Calculated properties

Crystal	System	Method	Remark	Result
amorphous InGaZnO4 of low density (5.53 g/cm³)	O atom (of a hydroxyl; neighbours Ga at 1.98 Å (which has 5 O), Zn at 2.04 Å (5 O), Ga at 2.26 Å (5 O); H at 0.967 Å; 0.97 Å from the defect) at interstitial H (charge +1; as a hydroxyl; nearest metals Zn at 2.4 Å, Ga at 2.6 Å, Ga at 2.6 Å, In at 3.1 Å and Zn at 3.2 Å)	r²SCAN	such values missed their lab check; a learned potential made the glass	C_Q(¹⁷O) -6.29 MHz; asymmetry parameter η of the electric field gradient tensor 0.53
amorphous indium gallium oxide with an atomic In:Ga ratio of 2:1	O atom (of a hydroxyl; neighbours Ga at 1.92 Å (which has 5 O), In at 2.11 Å (6 O); H at 0.967 Å; 0.97 Å from the defect) at interstitial H (charge -1; as a hydroxyl; nearest metals Ga at 2.4 Å, In at 2.6 Å, In at 2.6 Å, Ga at 2.8 Å and In at 2.9 Å)	HSE06 on r2SCAN geometries	such values missed their lab check; a learned potential made the glass; metals trap two of the electrons, and in HSE06 such forms are almost never as stable as charge +1	C_Q(¹⁷O) -6.79 MHz; asymmetry parameter η of the electric field gradient tensor 0.83
amorphous phase of In-Ga-Zn-O with 2:1:1 cation stoichiometry	O atom (bonded to 2 In, 1 Ga and 1 Zn; 3.50 Å from the defect) at an O vacancy holding two H (charge +2; as one H on metal and a hydroxyl; the missing O was bonded to 1 In, 1 Ga and 1 Zn; nearest metals Ga at 1.8 Å, Zn at 2.1 Å, In at 2.1 Å, Ga at 3.0 Å and Zn at 3.6 Å)	LAK on r2SCAN geometries	such values missed their lab check; a learned potential made the glass; includes a lasting rearrangement of the glass	C_Q(¹⁷O) 2.49 MHz
amorphous phase of In-Ga-Zn-O with 2:2:1 cation stoichiometry	O atom (bonded to 1 In, 1 Ga and 2 Zn; 3.74 Å from the defect) at interstitial H (charge -1; as a hydroxyl; nearest metals Ga at 2.4 Å, In at 2.4 Å, Zn at 2.5 Å, Zn at 2.7 Å and In at 3.1 Å)	LAK on r2SCAN geometries	such values missed their lab check; a learned potential made the glass; metals trap two of the electrons, and in HSE06 such forms are almost never as stable as charge +1; includes a lasting rearrangement of the glass	C_Q(¹⁷O) -3.44 MHz
Ga<sub>2</sub>O<sub>3</sub> in the amorphous phase	O atom (bonded to 3 Ga; 2.32 Å from the defect) at interstitial H (charge +1; as a hydroxyl; nearest metals Ga at 2.3 Å, Ga at 2.4 Å, Ga at 2.5 Å, Ga at 2.7 Å and Ga at 3.1 Å)	r²SCAN	such values missed their lab check; a learned potential made the glass	C_Q(¹⁷O) 5.37 MHz; asymmetry parameter η of the electric field gradient tensor 0.26
amorphous phase of In-Ga-Zn-O with 2:1:2 cation stoichiometry	O atom (bonded to 1 In and 3 Zn; 3.17 Å from the defect) at an O vacancy holding one H (charge +1; as H on metal; the missing O was bonded to 2 In and 2 Zn; nearest metals Zn at 1.8 Å, Zn at 1.9 Å, In at 2.2 Å, In at 2.6 Å and Ga at 3.4 Å)	r²SCAN	such values missed their lab check; a learned potential made the glass	C_Q(¹⁷O) 1.44 MHz; asymmetry parameter η of the electric field gradient tensor 0.59